DFT results

r2SCAN run on CaSn5 (Cmmm), Mössbauer signal from 119Sn nuclei finished: ⟨δ⟩ relative to CaSnO3 or SnO2 = 2.50 mm/s
r²SCAN+rVV10 run on SrPb2Sn3Te6 (C2/m), Mössbauer signal from 119Sn nuclei finished: ⟨δ⟩ relative to CaSnO3 or SnO2 = 3.67 mm/s
r²SCAN+rVV10 run on CaSn4Se5 (Immm), 119Sn Mössbauer spectrum finished: ⟨δ⟩ relative to CaSnO3 or SnO2 = 3.77 mm/s
r2SCAN run on Co2PdSn4 (R-3m), 119Sn Mössbauer spectrum finished: ⟨δ⟩ relative to CaSnO3 or SnO2 = 1.85 mm/s